HSE06 predicts that Ni on Ti's site in rutile TiO2 (P42/mnm) (net spin 2 μB at charge +2 and 1 μB at charge +1) (remark: the same atoms are lower as another defect; the spin is unsure; one charge is never the lowest (negative U); depends on the cell's size; such energies were too low in their lab check) has a vertical emission energy for radiative electron capture at charge state +2 of 1.95 eV.
DD-r²SCAN predicts that oxygen-site carbon (C(O)) in hexagonal La2O3 (total spin moment of 0 μB in the +6 charge state and 1 μB in the +5 charge state, with a metastable structure in the +6 charge state) (remark: one charge is never the lowest (negative U); an unsure charge correction; the host also self-traps holes; such values missed their lab check) has an Eem^vert (h⁺ capture, initial q = +5) of 0.89 eV and a vertical valence-band-to-defect transition energy, initial charge +6 of 4.87 eV.